Computed values

Compound, Symmetry, System, Functional, Remark, Result
zinc-blende GaAs, F-43m, "Ti on Ga's site, charge -1, 2 unpaired electrons, no free-carrier scattering, 1e20 defects/cm³", r²SCAN + T-matrix and Boltzmann transport, this method missed its lab check on dopants that give free carriers; the defect's scattering is probably a little low; leaves out scattering by the defect's spin or reorientation, phonon thermal conductivity at room temperature with mean free paths limited to 20 nm by boundary scattering 6.20 W/mK; phonon thermal conductivity at room temperature with mean free paths limited to 100 nm by boundary scattering 12.5 W/mK; phonon thermal conductivity at room temperature with mean free paths limited to 1000 nm by boundary scattering 21.3 W/mK
hexagonal La₂O₃, -, "vacancy–nitrogen complex (V(O)–N(O)), charge 0, spin 1/2, on the O site with 6 La at a mean 2.73 Å and the O site with 4 La at a mean 2.39 Å, about Cs symmetry, nucleus: La with 6 O at 2.30 to 2.71 Å, 3.91 Å from the atom with the most spin, mean of 2 alike", HSE06, the isotropic part lacks core polarization, ¹³⁹La A-tensor principal component (smallest in magnitude) 115 MHz; principal ¹³⁹La hyperfine coupling of second-largest magnitude 116 MHz; principal ¹³⁹La hyperfine coupling of largest magnitude 185 MHz
the gas-phase dissociative ionization e⁻ + MgCpCl → MgCl⁺ + Cp + 2 e⁻, -, -, CCSD(T)//ωB97X-D3(BJ), not checked against measurements, thermodynamic threshold energy at 0 K 11.36 eV
gaseous Si(iBu)F2, -, name: difluoro(isobutyl)silicon, binary-encounter-Bethe (BEB) theory on G0W0 levels//ωB97X-D3(BJ), not checked against measurements, electron-impact ionisation rate coefficient for Maxwellian electrons at kT = 2 eV 2.6e-16 m³/s; electron-impact ionisation rate coefficient for Maxwellian electrons at kT = 3 eV 2.3e-15 m³/s; electron-impact ionisation rate coefficient for Maxwellian electrons at kT = 5 eV 1.7e-14 m³/s; electron-impact ionisation rate coefficient for Maxwellian electrons at kT = 10 eV 9.8e-14 m³/s
a-Al₂O₃ with OH (reconstructed) + 3.6 HCl nm⁻², -, "recoil ejection of Cl from the surface, kick along the outward normal to the Cl atom, which has no covalent bonds to the surface and is outermost, 1.11 nm² cell at 0 K", r²SCAN+rVV10 on r²SCAN geometries, "not checked against measurements; it's an ion on the surface but leaves neutral, so this includes moving an electron; a learned potential made the glass", ΔE for removal of neutral Cl to infinity (all atoms frozen) 5.56 eV
P substituting for Al at the Σ5 (210)[001] symmetric tilt grain boundary in CsCl-type NiAl, -, 1.36 solute atoms per nm², LAK + Landauer transport, the same calculation in r2SCAN missed its lab check on pure metals' clean boundaries; may not be converged, ΔRA relative to the clean boundary 0.020 fΩ m²; resistance-area product 0.872 fΩ m²; mean reflection coefficient for electrons 46.9 %; G/A (Landauer) 0.5382 ×10¹⁵ S/m²
Ru(acac)2(CO)2 adsorbed on Ru(10-15) precovered with 5.9 NH per nm², -, "1.69 nm² cell, acac: acetylacetonate", rev-vdW-DF2, the search may have missed a lower arrangement of the layer, shortest bond between an Ru atom of the adsorbate and an Ru atom of the surface 2.68 Å; minimum adsorbate–surface C–Ru distance 1.98 Å; minimum adsorbate–surface O–Ru distance 2.17 Å; longest C-C bond length in the adsorbate 1.51 Å; maximum Ru-O bond length within the adsorbate 2.11 Å; maximum C-O bond length within the adsorbate 1.30 Å
Ga-doped wurtzite CdS (P6₃mc) with Ga on 1.39% of the Cd sites (2.8×10²⁰ cm⁻³), -, "ordered doping with neutral centers, lattice parameters constrained to undoped r2SCAN+rVV10 values, excluding spin-orbit coupling", TASK on r²SCAN geometries, not checked against measurements, electron–dopant scattering potential (rms matrix element × cell volume) for states 0.31 Å⁻¹ apart and 0.46 eV from the band edge 270 eV Å³
clean Co(0001) surface, -, "surface Co atom (bonded to 9 Co, and to Se of the adsorbate; 0.1 Å above the adsorbate-free surface's top heavy atom; one of 3 alike) beside reacted H2Se (split into Se (on Co) and 2 × H (on Co)), surface coverage 1.19 nm⁻²", r²SCAN ΔSCF on r²SCAN+rVV10 geometries, "its lab check passed, but had no case like this; its calibration, in a metal, may not carry over; other products may be lower; about the mean of a spin-split line", "Co 2p3/2 BE (vs. E_F, one-point calibration to experiment) 778.29 eV"
CoSi₂, "Fm3̄m, #225", "antisite disorder, Bragg–Williams order parameter 0.50, with 1 for perfect order and 0 for complete disorder, initialized ferromagnetically", PBEsol, "the lattice partly rebuilt itself on relaxing; a cell changed shape, which a film might not allow; not fully relaxed", average local moment magnitude 0.02 μ_B; maximum magnitude of the on-site magnetic moment 1.27 μ_B
4H-SiC, "P6₃mc, #186", "boron–arsenic complex (B(C)–As(Si)), 4H polytype, charge +1, spin 1/2, on the quasi-cubic site of C and the quasi-cubic site of Si, about C1 symmetry, nucleus: Si with 4 C at 1.88 to 1.90 Å, 4.75 Å from the atom with the most spin", HSE06, "probably depends on the cell's size; rough, as it's sensitive to the k-mesh; the isotropic part lacks core polarization", ²⁹Si isotropic hf coupling (A_xx + A_yy + A_zz)/3 11.0 MHz; ²⁹Si anisotropic hyperfine parameter b (with A∥ = a + 2b) -3.28 MHz
gas-phase insertion reaction of SiHCl with MoO₂Br₂ giving MoO₂(SiHBrCl)Br, -, -, transition-state theory with Eckart tunneling on PBE0-D3(BJ)//ωB97X-D3(BJ), "the same calculation in ωB97M-V missed its lab check on rates; in ωB97M-V at 300 °C it's limited by collisions, so only an upper bound; overstated, as the saddle lies below the reactants; may be far slower at low pressure", log10(k_∞/cm³ molecule⁻¹ s⁻¹) at 100 °C -9.5; log10(k_∞/cm³ molecule⁻¹ s⁻¹) at 200 °C -9.5; log10(k_∞/cm³ molecule⁻¹ s⁻¹) at 300 °C -9.4; log10(k_∞/cm³ molecule⁻¹ s⁻¹) at 400 °C -9.4
the reaction Ti(N(CH3)2)2Cl2* → Ti(N(CH3)2)Cl2* + N(CH3)2* on Al-terminated γ-TiAl(110) precovered with 5.8 C2H5 per nm², -, 1.37 nm² cell, r²SCAN+rVV10//rev-vdW-DF2, "the same calculation in rev-vdW-DF2 missed its lab check on clean surfaces' barriers; the surface itself rearranges; the energy of spin polarization is rev-vdW-DF2's; the layer rearranges into a higher form than its reference, and a lower one may exist; may include a further rebuilding of the surface; only an estimate, as no saddle converged; the slab's lower magnetic state isn't used", reaction barrier measured from the adsorbed reactant 3.24 eV; TS energy vs. gas-phase reactant 2.64 eV
monoclinic HfO₂, -, "titanium–calcium complex (Ti(Hf)–Ca(Hf)), charge -1, spin 1/2, about C1 symmetry, nucleus: Ca with 7 O at 2.19 to 2.53 Å, part of the defect, 4.51 Å from the atom with the most spin", DD-PBE0 on HSE06 geometries, this charge is never the stable one, eQV_zz/h for ⁴³Ca -4.99 MHz; Voronoi atomic spin population ρ 0.006 electrons
bimolecular gas-phase exchange NbHCl₄ + SiH₄ → NbH₂Cl₃ + SiH₃Cl, -, -, ωB97X-D3(BJ), -, Nb–H internuclear separation for the new bond in the first-listed product 1.72 Å; Mayer bond order (MBO) of the newly formed Nb–H bond in the first product 0.94; Hirshfeld charge q(Nb) in the first product 0.67 e; d(Si–Cl) of the new bond in the second product 2.05 Å; Mayer bond order of the new Si-Cl bond in the second product 1.13; q_Hirshfeld(Si) in product 2 0.34 e
freestanding (1̄11)-oriented monoclinic Hf₀.₅Zr₀.₅O₂ (P21/c) thin film with a thickness of 6 cation layers, -, "Hf and Zr in alternate planes, with 2 H2O taken up on each face, doped with 2 La for Hf and 1 O vacancy per 44 Å² cell, dopants in the second cation layer at the face with the higher vacuum level before doping", r²SCAN on r²SCAN+rVV10 geometries, not checked against measurements, "ΔE_sol(La) (hex. La₂O₃ in, monoclinic HfO₂ out) 0.827 eV per La"